DFT results

| Crystal | Case | Method | Remark | Result |
|---|---|---|---|---|
| chlorinated m-HfO2(-111) (2.3 terminal Cl/nm², 6.9 bridging Cl/nm²) | reaction Cl* + RuO4 → RuO4Cl* (bound by one of its O in the place of that Cl), at a gas pressure of 10 Pa, in a 1.31 nm² simulation cell | transition-state theory on rev-vdW-DF2//r²SCAN+rVV10 | this method missed its lab check on sticking probabilities; includes the strain of a crowded layer; the product can fall back, so it assumes a further step that takes 1 s | log10 of the net rate per site in s⁻¹, ignoring competing reactions (150 °C) -20.8; log10 of the net rate per site in s⁻¹, ignoring competing reactions (250 °C) -19.2; log10 of the net rate per site in s⁻¹, ignoring competing reactions (350 °C) -18.0; log10 of the net rate per site in s⁻¹, ignoring competing reactions (450 °C) -17.2 |
| methyl-functionalized amorphous SiO2 (model of SiOCH) with 2.8 Si-CH3/nm² and 1.4 OH/nm² | reaction [C2H3O2]* + CoCp(CO)2 → [C2H3O2]Co(C5H5)(CO)* + CO (CoCp(CO)2 = dicarbonyl(cyclopentadienyl)cobalt) at a full inhibitor layer of acetic acid (bound by AcOH + OH* → C2H3O2* + H2O; 0.7 per nm²), at a gas pressure of 10 Pa, in a 1.45 nm² simulation cell | transition-state theory on HSE06-D3(BJ)//r²SCAN+rVV10 | not checked against measurements; its electronic state is in doubt; one patch of a glass that a learned potential made; the slab may have a lower form; with estimated vibrations | log10 of the net rate per site in s⁻¹, ignoring competing reactions (150 °C) -15.0; log10 of the net rate per site in s⁻¹, ignoring competing reactions (250 °C) -12.3; log10 of the net rate per site in s⁻¹, ignoring competing reactions (350 °C) -10.5 |
| bare Cu(110) | reaction MoO2Cl2 → MoO2Cl* + Cl* at a full inhibitor layer of aniline (bound by aniline → C6H6N* + ½ H2; 3.7 per nm²), 1.08 nm² cell, gas at 10 Pa | transition-state theory on optB88-vdW//r²SCAN+rVV10 | not checked against measurements; an inhibitor lifts off the surface, over an unknown barrier; from a constrained structure, not a true saddle; includes a rearrangement of the surface; the inhibitors move aside, over an unknown barrier; the top may be a constrained point on the way into the layer; with estimated vibrations | log10 of the net rate per site in s⁻¹, ignoring competing reactions (250 °C) -10.2; log10 of the net rate per site in s⁻¹, ignoring competing reactions (400 °C) -8.0; log10 of the net rate per site in s⁻¹, ignoring competing reactions (550 °C) -6.6 |
| clean Ru(0001) surface | reaction Hf(NMe2)4 → Hf(NMe2)3* + NMe2* (Hf(NMe2)4 = tetrakis(dimethylamido)hafnium) at a full inhibitor layer of 1-hexene (bound by BuCHCH2 → C6H11* + ½ H2; 4.4 per nm²), less one molecule per cell,, at a gas pressure of 10 Pa, in a 1.57 nm² simulation cell | transition-state theory on rev-vdW-DF2//r²SCAN+rVV10 | not checked against measurements; a structure isn't fully relaxed; from a constrained structure, not a true saddle; the final products' energy is unknown; the inhibitors move aside, over an unknown barrier; with estimated vibrations | log10 of the net rate per site in s⁻¹, ignoring competing reactions (150 °C) -28.8; log10 of the net rate per site in s⁻¹, ignoring competing reactions (250 °C) -24.6; log10 of the net rate per site in s⁻¹, ignoring competing reactions (350 °C) -21.7 |
| pristine TiN(100) | reaction Mo(CO)6 → Mo(CO)5* + CO* at a full inhibitor layer of hexanethiol (bound by HexSH → C6H13S* + ½ H2; 5.6 per nm²), less one molecule per cell,, at a gas pressure of 10 Pa, in a 1.78 nm² simulation cell | transition-state theory on optB88-vdW//r²SCAN+rVV10 | not checked against measurements; from a constrained structure, not a true saddle; the final products' energy is unknown; with estimated vibrations | log10 of the net rate per site in s⁻¹, ignoring competing reactions (150 °C) -73.1; log10 of the net rate per site in s⁻¹, ignoring competing reactions (250 °C) -59.5; log10 of the net rate per site in s⁻¹, ignoring competing reactions (350 °C) -50.3 |
| clean W(110) surface | reaction [C4H9S]* + Zr(NMe2)4 → NMe2* + [C4H9S]Zr(NMe2)3 (Zr(NMe2)4 = tetrakis(dimethylamido)zirconium) at a full inhibitor layer of butanethiol (bound by BuSH → C4H9S* + ½ H2; 6.1 per nm²), at a gas pressure of 10 Pa, in a 1.48 nm² simulation cell | transition-state theory on optB88-vdW//r²SCAN+rVV10 | not checked against measurements; an inhibitor lifts off the surface, over an unknown barrier; from a constrained structure, not a true saddle; the final products' energy is unknown; with estimated vibrations | log10 of the net rate per site in s⁻¹, ignoring competing reactions (150 °C) -91.7; log10 of the net rate per site in s⁻¹, ignoring competing reactions (250 °C) -75.5; log10 of the net rate per site in s⁻¹, ignoring competing reactions (350 °C) -64.5 |